strontium calcium antimonide SrCa2Sb2 (space group P-3m1) by PET-OMat-S+D3(BJ) (machine-learned potential) => elastic constant C44 26.07 GPa, Poisson's ratio (Hill average) 0.278, longitudinal speed of sound in a polycrystal 3.740 km/s, transverse speed of sound in a polycrystal 2.075 km/s, elastic Debye temperature 210.3 K
indium tin fluoride In2SnF4 (space group I4/mmm) by DFT-LDA (remark: doubtful: the gap is so narrow that the bands may be inverted) => electron effective mass 0.25 m_e
Au6Ag (space group P4/mmm) by DFT-LDA => density of states within about 0.2 eV of the Fermi level 0.250 states/eV per atom
lanthanum indium sulfide LaInS2 (space group R-3m) by DFT-LDA (remark: doubtful: it includes the strain energy of another functional's geometry) => formation energy -1.45 eV/atom
intermetallic YAgAu2 (space group I4/mmm) by HSE06 hybrid DFT => density of states within about 0.2 eV of the Fermi level 0.440 states/eV per atom, mean Fermi velocity 8.324 10⁵ m/s
dreyerite (bismuth vanadate), +4.5% uniaxial strain along [001], other dimensions held by r2SCAN50 => theoretical band gap 6.79 eV
intermetallic BaAl (space group Imma) by DFT (PBEsol) => density of states within about 0.2 eV of the Fermi level 0.681 states/eV per atom, mean Fermi velocity 4.640 10⁵ m/s, Drude plasma energy (mean over directions) 3.770 eV, resistivity times mean free path, ρλ (mean over directions) 20.40 10⁻¹⁶ Ω m²
indium aluminum phosphide In2Al5P7 (space group I-4m2), on the lattice of In2Al5As7 by r2SCAN+D4 => theoretical band gap 1.89 eV